First-principles data

compound & symmetry & system & theory & remark & result \\
\hline
InAuPdPt & Pmm2, no. 25 & - & GGA-PBE & - & cell volume per atom 17.2 Å³/atom \\
WMoS4 & P-3m1 & neutral Mo-on-W antisite, 48-atom cell, from the pure elements & rev-vdW-DF2 & doubtful: it includes the strain energy of another functional's geometry & E$_{f}$ -0.16 eV \\
ordered InSb$_{0.5}$P$_{0.5}$ & P3m1, no. 156 & - & SevenNet-0 (machine-learned potential) & - & bulk modulus 37 GPa \\
β-Ga2O3 & C2/m & (100) surface, 6.0 Å film & DFT-LDA & - & E$_{vac}$ − E$_{VBM}$ 7.39 eV \\